Computed values

r2SCAN on r2SCAN+rVV10 geometries gives a free-standing (010) film of 4 cation layers cut from monoclinic (P21/c) Hf0.5Zr0.5O2 (Hf and Zr in alternate planes, bare) (remark: not checked against measurements; the film left that phase as it relaxed, and what it became depends on the search) an excess energy per surface area (mean of both faces, relative to the crystal) of 1.255 J/m², an energy relative to the bulk monoclinic (P21/c) phase of 520.1 meV per cation and a magnitude of the difference between its faces' vacuum levels of 0.00 eV.
LDA on r2SCAN+rVV10 geometries gives a free-standing (112) film of 8 cation layers cut from tetragonal (P42/nmc) HfO2 (indexed on a 3.6 × 3.6 × 5.2 Å cell, with 3 NH3 taken up on each face per 36 Å² cell) (remark: not checked against measurements; the film left that phase as it relaxed, and what it became depends on the search) an excess energy per surface area (mean of both faces, relative to the crystal and free NH3 at 0 K) of -0.245 J/m², an energy relative to the bulk monoclinic (P21/c) phase and free NH3 at 0 K of 45.0 meV per cation and an energy change from the bare film (per NH3 taken up, negative if favorable) of -1.632 eV.
PBEsol on r2SCAN+rVV10 geometries gives a freestanding (111)-oriented ZrO2 thin film 5 cation layers thick, cut from the ferroelectric orthorhombic Pca2_1 phase (polar direction c, strained +3% along both in-plane directions, no surface passivation) (remark: not checked against measurements; includes the effect of the field from its faces' net charge) an excess energy per surface area (mean of both faces, relative to the equally strained crystal) of 1.290 J/m² and an energy relative to the bulk monoclinic (P21/c) phase without strain of 509.1 meV per cation.